Simulation summary

1. monoclinic Al2GaIn3P6 (Cm, No. 8): HSE06 hybrid DFT crystallographic density Dx 3.958 g/cm³, mean distance to the closest neighbouring atom 2.409 Å, lattice parameter along the a axis 13.32 Å, lattice constant b 4.009 Å, cell parameter along the c axis 11.37 Å, conventional unit cell angle β 115.3 °
2. Y4ScS4 (I4/m), In substituting for Sc, 1 in 4: r2SCAN meta-GGA near-Fermi-level density of states (DOS, window half-width ≈ 0.4 eV) 0.503 states/eV per atom
3. monoclinic MgGe2O5 (C2/c, No. 15): r2SCAN meta-GGA formation energy from the elements -2.15 eV/atom
4. trigonal CuPd2Mg6 (11-20) (P-3m1, No. 164), 6.9 Å slab: EAM (force field) γ_surf 0.57 J m-2
5. cubic Au4SrSb (F-43m, No. 216): r2SCAN meta-GGA lattice parameter along the a axis 8.046 Å
6. monoclinic Pt5Mn3 (P2/m, No. 10), neutral Mn vacancy (V_Mn) (next to 2 Mn and 10 Pt), 32-atom host supercell: DFT (PBEsol) near-Fermi-level density of states (DOS, window half-width ≈ 0.4 eV) 0.723 states/eV per atom, spin polarization near the Fermi level 3.44 %, total spin moment ms of the cell 4.012 μ_B, largest local spin magnetic moment μ_spin 3.619 μ_B
7. tetragonal CuPt2Mo (P4/mmm, No. 123), Re-for-Mo substitution (Re_Mo), site fraction 1/8: DFT (PBEsol) substitution energy E_sub 0.41 eV
8. Ru5Rh (C2/m), (001) surface, 8.5 Å film: r2SCAN meta-GGA near-Fermi-level density of states (DOS, window half-width ≈ 0.2 eV) 1.185 states/eV per atom